First-principles data

near-interface oxygen vacancy in a-Y2O3/a-SiO2, depth 3.7 Å in a-Y2O3 from interface 1, site with 3 Y bonds, Fermi level at the a-Y2O3 valence-band maximum, referenced to O2 molecules by HISS (remark: one site in one model; not checked against measurements) → defect formation energy E_f for q = +1 1.88 eV, defect formation energy E_f for q = 0 6.42 eV